DFT results

[HSE06] Sc2SeTe2 (space group R-3m), +1.6% biaxial strain in the (0001) plane: calculated band gap = 0.99 eV
[PBEsol] Sr2TeSeV4O16 (space group C2/m): calculated band gap = 1.61 eV
[HSE06] CdLiCsSe2 (space group P2/m): calculated band gap = 2.83 eV
[SCAN0] PbTlGeO3F (space group P-6m2), at 10 GPa: calculated band gap = 3.56 eV
[HSE06] WNb4 (space group I4/m): calculated band gap = 0.00 eV
[r2SCAN+rVV10] Hf6CrSn2 (space group P-62m), +3.6% biaxial strain in the (10-10) plane: calculated band gap = 0.00 eV
[HSE06] Ti7Te (space group Fm-3m): calculated band gap = 0.00 eV
[WC] La2ZnSb4 (space group P-4m2): calculated band gap = 0.00 eV
[LDA] Ga6AuCa (space group P4/mmm), at 5 GPa: calculated band gap = 0.00 eV
[HSE03] Pt5Cr (space group Pm), uniaxially strained by +2.4% along [010]: calculated band gap = 0.00 eV
[TPSS] Sr2PtAl (space group R3m), -1.2% biaxial strain in the (0001) plane: calculated band gap = 0.00 eV
[PBEsol] Ag5Mg5SrBa (space group Pmmm): calculated band gap = 0.00 eV
[GLLB-SC] Ga2AlIn2P4As (space group Cm), uniaxially strained by -2.4% along [100]: calculated band gap = 2.04 eV
[HSE06] CuTiF6 (space group I4/m): calculated band gap = 3.87 eV
[SCAN] Al4InP4Sb (space group R3m), biaxially strained by +3% in the (0001) plane: calculated band gap = 0.83 eV
[HSE06] FeYSr2O6 (space group Fm-3m): calculated band gap = 2.04 eV
[HISS] C4H5NO4S (space group P-1), ε_biax = +2% in the (100) plane, all other strains zero: calculated band gap = 5.48 eV
[HSE06] Na2ScInCl6 (space group R3), +1.5% uniaxial strain along [1-100]: calculated band gap = 3.68 eV
[mBEEF] Rh2RuHf3 (space group P4/mmm), at 16 GPa: calculated band gap = 0.00 eV
[HISS] CaCrIrGe2 (space group I-4m2): calculated band gap = 0.00 eV
[LDA (VWN)] BaCa2NP (space group P4/mmm), on the lattice of SrCa2NP: calculated band gap = 0.00 eV
[HSE06@PBE] ZnCaO2 (space group Pmmn), biaxially strained by +2.4% in the (001) plane: calculated band gap = 3.99 eV
[LDA] AlCu4Ir2 (space group C2/m): calculated band gap = 0.00 eV
[LDA] double perovskite Sr2AlTaO6 (space group Fm-3m), +1.5% biaxial strain in the (110) plane: calculated band gap = 3.49 eV
[r²SCAN] W5Ti2 (space group C2/m), uniaxially strained by -0.8% along [010]: calculated band gap = 0.00 eV
[PBE0] V2Ag2MgBaO8 (space group P-3), uniaxially strained by -0.8% along [0001]: calculated band gap = 5.12 eV
[DD-r2SCANH] CuK2Rb3AsP (space group R-3m), R-3m ordered phase, 0% dissimilar pairs: calculated band gap = 2.03 eV
[HSE06] Ta2Hf3SbN6 (space group P3m1), lattice parameters set to Hf3Ta2WN6 values: calculated band gap = 0.00 eV
[HSE06] MgCdHg2Se4 (space group P3m1), P3m1 order with 40% unlike pairs: calculated band gap = 0.84 eV
[HSE06] PbPd2Sc2 (space group P4/mbm), ε_biax = +3% in the (110) plane, all other strains zero: calculated band gap = 0.00 eV
[r2SCAN+rVV10] orthorhombic PbO, uniaxially strained by -1% along [010]: calculated band gap = 2.38 eV [lab value: unstrained PbO (orthorhombic, Pbcm): band gap 2.7 eV (indirect)]
[HSE06] La2Au6Al (space group P-3m1), -0.8% uniaxial strain along [0001]: calculated band gap = 0.00 eV